At the DFT (LDA) level, wurtzite AlN co-doped with Ca (33.3% of cation sites) and Ta (16.7% of cation sites) (zero external stress, random alloy modelled by one Al24Ca16Ta8N48 SQS) (remark: not checked against measurements) shows a cell length a of 3.403 Å and a cell length c of 4.994 Å.
At the scalar-relativistic CCSD(T) level, an isolated pair of neutral Si and Pt atoms (lowest electronic state found, relative to the separate atoms) (remark: not checked against measurements; lacks spin-orbit coupling, which matters here) shows a V(r = 0.9 Å) of 196.3 eV, a V(r = 1 Å) of 121.3 eV, a V(r = 1.1 Å) of 74.28 eV, a V(r = 1.2 Å) of 44.63 eV, a V(r = 1.3 Å) of 25.65 eV and a V(r = 1.4 Å) of 13.58 eV.
According to DFT-r2SCAN, a regular Si-Si bond + Cl near the SiO2/Si(001) interface (model 2) (1.9 Å on the silicon side of interface no. 1) (remark: one site in one model; one charge is only metastable; the passivant doesn't stay bonded at the defect; a lower state of another sort isn't counted; the same calculation in HSE06 missed its lab check) has a defect level (0/-1) above EV of silicon of -0.05 eV.
According to r2SCAN+rVV10, one H2 molecule in amorphous SiO2 of low density (at one cell's bottleneck, in a ring of 9 Si and 9 O atoms, centred 2.68 Å from the nearest atom of the undisturbed glass, closest contact H to O 2.52 Å, at the transition state) (remark: the glass is a bond-switching model; one of the path's saddles is unconfirmed, so the barrier may be too low) has a harmonic vibrational frequency of the guest's highest mode with the glass atoms frozen of 4390 cm⁻¹, a 2nd largest harmonic wavenumber of the guest species with the host immobilized of 410 cm⁻¹, a 3rd highest harmonic frequency from the guest-only partial Hessian of 250 cm⁻¹, a 4th highest harmonic frequency of the guest (host atoms fixed) of 140 cm⁻¹ and a 5th highest harmonic frequency of the guest (host atoms fixed) of 130 cm⁻¹.
At the DD-r2SCAN level, a vacancy of Al next to a vacancy of O in rhombohedral LaAlO3 in R-3c (in its lowest form at each charge) (remark: rough, as the host's stress is far from linear; not checked against measurements) shows a linear pressure coefficient of ε(-1/-2) − E_VBM of 7 meV/GPa and a ∂(E_CBM − ε(-1/-2))/∂P of -16 meV/GPa.
At the r2SCAN+rVV10//rev-vdW-DF2 level, the reaction RhH(PF3)4* + H* → Rh(PF3)4* + H2* on Si-terminated MnP-type RhSi(011) (axes b < a < c) (remark: the same calculation in rev-vdW-DF2 missed its lab check) shows a reaction barrier referenced to the separately adsorbed reactants of 0.45 eV.
At the r2SCAN with spin–orbit coupling + Boltzmann transport with a constant relaxation time level, Nb3Si2 in P4/mbm, #127 (geometry optimized at the r²SCAN level) (remark: the same calculation in r2SCAN missed its lab check on Hall coefficients for a constant mean free path) shows an ordinary RH at 295 K (H ∥ a, low-field limit, negative if electron-like) of -5.15 ×10⁻¹⁰ m³/C, a 295 K low-field ordinary Hall coefficient (B along c, electrons negative, holes positive) of -6.14 ×10⁻¹⁰ m³/C and a 295 K ordinary Hall coeff. (low field, avg. over directions, − for electrons, + for holes) of -5.48 ×10⁻¹⁰ m³/C.
According to DFT-r2SCAN, F-43m 3C-SiC with Al impurities filling 3.12% of the Si sites (N_Al = 1.5×10²¹ cm⁻³) (periodically doped with neutral impurities, r2SCAN cell parameters from before doping, excluding SOC) (remark: not checked against measurements) has a calculated undoped band-gap energy Eg0 of 1.720 eV.
At the DFT (LDA) level, a rutile cell of 16 TiO2 formula units with substitution of 1 Be for Ti and 2 F for O (minimum-energy configuration among those examined, symmetry P1, at zero applied stress) (remark: not checked against measurements; the rutile cell is partly reconstructed; the rutile cell can't hold a distortion that may lower it) shows a calculated band gap of 1.92 eV.
At the HSE06-D3(BJ)//r2SCAN+rVV10 level, the reaction Mo(CO)6 → Mo(CO)5* + CO at a full inhibitor layer of HCOOH (bound by HCOOH + NH2* → CHO2* + NH3; 4.3 per nm²) on amorphous Si3N4 with 4.3 NH2 and 4.3 NH per nm² (1.16 nm² cell) (remark: not checked against measurements; its edge-sharing tetrahedra may be unusually reactive; one patch of a glass that a learned potential made; the slab has a lower form) shows a final-state energy with products adsorbed, relative to reactants at infinite separation of 0.37 eV.
At the ωB97M-V/C-PCM//B3LYP-D4 level, aqueous Ga-P scission with OH⁻ as the etching species (Ga(OH)2(H2O)-PH2 cluster for GaP) (1 further explicit water, etchant at 1 mol/L, hydrolysis) (remark: this method missed its lab check; the change with temperature is unreliable; the metal has fewer neighbors than in many solids, so may react far more easily than its film; the metal may hold too few waters; with so few waters the separated reactants lie too high, so the etchant seems too reactive; ωB97M-V's barriers on metals are below measured ones) shows a log10 of the per-bond transition state theory rate in s⁻¹ at 80 °C in 1 M etchant of -2.0.
At the binary-encounter-Bethe (BEB) theory on Hartree-Fock orbitals with an ωB97M-V threshold level, gaseous InFI (name: fluoroiodoindium) (remark: not checked against measurements) shows an electron-impact ionization rate constant (Maxwellian EEDF, Te = 2 eV) of 4.2e-16 m³/s, an electron-impact ionization rate constant (Maxwellian EEDF, Te = 3 eV) of 3e-15 m³/s, an electron-impact ionization rate constant (Maxwellian EEDF, Te = 5 eV) of 1.7e-14 m³/s and an electron-impact ionization rate constant (Maxwellian EEDF, Te = 10 eV) of 7.7e-14 m³/s.